We ran DFT-r2SCAN on Ga3BP4 (#160) (+2% [0001] uniaxial strain) and found that its average strain perpendicular to the loading direction is -0.354 %.

We ran DFT-r2SCAN on K2TlInCl8 (I-4) and found that its average high-frequency dielectric constant is 2.750, its direction-averaged n(0) is 1.658 and its optical anisotropy Δn (n_e − n_o) is -0.011.